At the SevenNet-l3i5 (machine-learned potential) level, Ti2TaVSi8 (C222) shows a Voigt–Reuss–Hill shear modulus of 68.19 GPa, a Young's modulus (Voigt–Reuss–Hill average) of 178.8 GPa, a highest phonon frequency at q = 0 for the cell used in the calculation of 424.9 cm^-1 and a mixing enthalpy with respect to F222 TiVSi4 and F222 TiTaSi4 of -1.175 meV per atom. At the PBE+D3(BJ) level, Sb2SSeI2 (P2_1/m) shows a Voigt–Reuss–Hill shear modulus of 12.12 GPa and a Young's modulus (Voigt–Reuss–Hill average) of 30.65 GPa. At the PET-OMat-S (machine-learned potential) level, TaVNbN3 (P3) shows a Voigt–Reuss–Hill shear modulus of 154.7 GPa, a Young's modulus (Voigt–Reuss–Hill average) of 393.2 GPa, a highest phonon frequency at q = 0 for the cell used in the calculation of 684.7 cm^-1, a mixing enthalpy with respect to P-62m Ta2NbN3 and P-62m V2NbN3 of 9.445 meV per atom, a polycrystalline Poisson's ratio ν (Hill average) of 0.271 and a polycrystalline P-wave velocity of 7.297 km s⁻¹. At the MACE-MPA-0+D3(BJ) (machine-learned potential) level, In5P2As3 (R3m) shows a Voigt–Reuss–Hill shear modulus of 23.12 GPa, a Young's modulus (Voigt–Reuss–Hill average) of 61.85 GPa, an elastic modulus C11 of 102.1 GPa, an elastic modulus C12 of 47.89 GPa, an elastic modulus C13 of 40.20 GPa and an elastic modulus C33 of 110.4 GPa. At the GGA-PBE level, MgZnSn2O6 (R3) shows a Voigt–Reuss–Hill shear modulus of 57.92 GPa, a Young's modulus (Voigt–Reuss–Hill average) of 152.9 GPa, a highest phonon frequency at q = 0 for the cell used in the calculation of 590.4 cm^-1, a mixing enthalpy with respect to R-3 ZnSnO3 and R-3 MgSnO3 of -1.967 meV per atom and a hole effective mass m_h* harmonically averaged over directions of 2.218 m_0. According to MACE-MPA-0+D3(BJ) (machine-learned potential), Ga5P4As (Cm) has a Voigt–Reuss–Hill shear modulus of 41.52 GPa, a Young's modulus (Voigt–Reuss–Hill average) of 107.0 GPa, a polycrystalline Poisson's ratio ν (Hill average) of 0.288, an empirically estimated Vickers hardness of 6.270 GPa, a polycrystalline P-wave velocity of 5.643 km s⁻¹ and an aggregate shear-wave velocity V_S of 3.077 km s⁻¹. At the GFN1-xTB (tight binding) level, zinc-blende SiGe (F-43m) shows a Voigt–Reuss–Hill shear modulus of 38.97 GPa, a Young's modulus (Voigt–Reuss–Hill average) of 99.91 GPa, a mixing energy relative to Si and Ge in the Fd-3m structure of -50.24 meV per atom, a polycrystalline Poisson's ratio ν (Hill average) of 0.282, a polycrystalline P-wave velocity of 5.958 km s⁻¹ and an aggregate shear-wave velocity V_S of 3.284 km s⁻¹. At the PET-MAD-S 1.6 (machine-learned potential) level, Ta2VC3 (Immm) shows a Voigt–Reuss–Hill shear modulus of 159.3 GPa and a Young's modulus (Voigt–Reuss–Hill average) of 394.2 GPa. At the PET-OMat-S (machine-learned potential) level, NiCuAl2 (Cm) shows a Voigt–Reuss–Hill shear modulus of 59.46 GPa, a Young's modulus (Voigt–Reuss–Hill average) of 155.4 GPa and a polycrystalline Poisson's ratio ν (Hill average) of 0.307. According to GGA-PBEsol, cubic CsCdBr3 has a Voigt–Reuss–Hill shear modulus of 13.61 GPa, a Young's modulus (Voigt–Reuss–Hill average) of 35.44 GPa, an elastic modulus C11 of 54.70 GPa, an elastic modulus C12 of 17.33 GPa, an elastic modulus C44 of 10.99 GPa and a polycrystalline Poisson's ratio ν (Hill average) of 0.302. When CsCdBr3 (P63/mmc) is measured, the shear modulus is 7.7 GPa (G66, approximate). At the PET-OMat-S (machine-learned potential) level, IrPd3 (Pm-3m) shows a Voigt–Reuss–Hill shear modulus of 72.45 GPa, a Young's modulus (Voigt–Reuss–Hill average) of 193.0 GPa, a highest phonon frequency at q = 0 for the cell used in the calculation of 215.2 cm^-1, a mixing energy relative to Pd and Ir in the Fm-3m structure of 125.7 meV per atom, a polycrystalline Poisson's ratio ν (Hill average) of 0.332 and a polycrystalline P-wave velocity of 4.506 km s⁻¹. At the MACE-MPA-0 (machine-learned potential) level, NbCo2Al (P4/mmm) shows a Voigt–Reuss–Hill shear modulus of 87.23 GPa, a Young's modulus (Voigt–Reuss–Hill average) of 228.8 GPa, an elastic modulus C11 of 299.1 GPa, an elastic modulus C12 of 116.7 GPa, an elastic modulus C13 of 164.4 GPa and an elastic modulus C33 of 350.1 GPa. At the MACE-MPA-0 (machine-learned potential) level, Al3PAs2 (Imm2) shows a Voigt–Reuss–Hill shear modulus of 38.94 GPa and a Young's modulus (Voigt–Reuss–Hill average) of 102.0 GPa. At the PET-OMAD-S (machine-learned potential) level, AlB3P2As2 (R3m) shows a Voigt–Reuss–Hill shear modulus of 79.10 GPa, a Young's modulus (Voigt–Reuss–Hill average) of 193.8 GPa, an elastic modulus C11 of 223.8 GPa, an elastic modulus C12 of 58.78 GPa, an elastic modulus C13 of 52.68 GPa and an elastic modulus C33 of 287.3 GPa. At the MACE-MPA-0 (machine-learned potential) level, YScGa2O6 (R3) shows a Voigt–Reuss–Hill shear modulus of 66.43 GPa, a Young's modulus (Voigt–Reuss–Hill average) of 175.3 GPa, a highest phonon frequency at q = 0 for the cell used in the calculation of 635.4 cm^-1, a mixing enthalpy with respect to R32 YGaO3 and R32 ScGaO3 of -8.666 meV per atom, a polycrystalline Poisson's ratio ν (Hill average) of 0.319 and a polycrystalline P-wave velocity of 6.897 km s⁻¹. At the PET-OMat-S (machine-learned potential) level, In4Sb3As (P-43m) shows a Voigt–Reuss–Hill shear modulus of 18.73 GPa, a Young's modulus (Voigt–Reuss–Hill average) of 48.08 GPa, a mixing enthalpy with respect to F-43m InAs and F-43m InSb of 10.79 meV per atom, a polycrystalline Poisson's ratio ν (Hill average) of 0.283, an empirically estimated Vickers hardness of 2.829 GPa and a polycrystalline P-wave velocity of 3.396 km s⁻¹.